Calculated properties

Calculations on a 10-µm-thick 4H-BP layer with a doping concentration of 3.5 × 10¹⁵ cm⁻³ with GGA-PBEsol yield an energy above the binaries of 2.0 meV per atom.